[B3LYP-D4/C-PCM] transition state in the aqueous cleavage of the Ge-H bond of GeH2(GeH3)-H (a cluster model of germanium) by water (helped by NH3), 3 further explicit waters, etchant at 1 mol/L, direct path with no adduct; at this point: Ge-O forms, Ge-H breaks and H transfer: Ge(central)–H(leaving) bond length = 2.152 angstrom, magnitude of the imaginary frequency ν‡ = 1139 cm^-1, forming Ge–O bond distance = 1.919 angstrom, angle between the incoming and leaving groups at the reaction center = 174 deg